First-principles data

orthorhombic PbBrCl (Cmmm, No. 65) by rev-vdW-DF2 -> average volume per atom 36.8 A^3/atom